Calculated properties

r²SCAN predicts that β-moly disilicide [No. 180] has a percent change of axes for 1 percent of volume (a) of 0.36 and a percent change of axes for 1 percent of volume (c) of 0.29.
HSE06+SOC predicts that Sr3Al2Ge4 [C2/m] has a undoped Seebeck coefficient (300 K) of 2 μV/K, a undoped Seebeck coefficient (600 K) of -7 μV/K and a undoped Seebeck coefficient (900 K) of -16 μV/K.
r2SCAN+U gives NiSb2O6 [P42/mnm] (at 300 K) a lattice thermal conductivity of 30 W/(m K), an isotopically pure lattice thermal conductivity of 31 W/(m K), a lattice thermal conductivity in 100 nm grains of 15 W/(m K), a lattice thermal diffusivity of 11 mm²/s, an isochoric heat capacity of 2.69 MJ/(m³ K) and a heat capacity weighted anharmonic linewidth percent of frequency of 0.77.
r2SCAN+rVV10 gives RbFeS2 [C2/c] a mean on site force constant (Rb) of 28 N/m, a mean on site force constant (Fe) of 206 N/m and a mean on site force constant (S) of 121 N/m.